A pair made of a N substitutional on O and a Zn substitutional on In (N_O–Zn_In) in c-In2O3 (charge +1, spin 1/2, on the In site with 6 O at a mean 2.19 Å, about C1 symmetry, nucleus: In with 5 O at 2.16 to 2.20 Å and 1 N at 2.27 Å, 2.27 Å from the atom with the most spin) was studied in HSE06 (remark: the isotropic part lacks core polarization), where its ¹¹⁵In hyperfine A-tensor eigenvalue with the smallest absolute value equals -102 MHz, its indium-115 hyperfine tensor eigenvalue with the second-largest absolute value equals -112 MHz and its largest-magnitude principal value of the ¹¹⁵In hyperfine tensor equals -115 MHz.
Within HSE06, In on Ga's site next to Mn on Ga's site in wurtzite GaN (space group P63mc) (charge 0, spin 2, about Cs symmetry, nucleus: In with 4 N at 2.10 to 2.14 Å, part of the defect, 3.18 Å from the atom with the most spin) (remark: the isotropic part lacks core polarization) is found to have a ¹¹⁵In hyperfine A-tensor eigenvalue with the smallest absolute value of 18.7 MHz, an indium-115 hyperfine tensor eigenvalue with the second-largest absolute value of 18.9 MHz and a largest-magnitude principal value of the ¹¹⁵In hyperfine tensor of 20.6 MHz.
P on In's site next to P on In's site in zinc-blende InP (space group F-43m) (charge +1, spin 1/2, about C1 symmetry, nucleus: In with 4 P at 2.54 to 2.67 Å, 2.55 Å from the atom with the most spin) was studied in HSE06 (remark: this charge is never the stable one; the isotropic part lacks core polarization), where its ¹¹⁵In hyperfine A-tensor eigenvalue with the smallest absolute value equals 160 MHz, its indium-115 hyperfine tensor eigenvalue with the second-largest absolute value equals 167 MHz and its largest-magnitude principal value of the ¹¹⁵In hyperfine tensor equals 197 MHz.